DFT results

MgNb₂Ru₃ intermetallic [P4/mmm, tetragonal]
functional: DFT (r2SCAN)
g(EF): 0.26 per eV per atom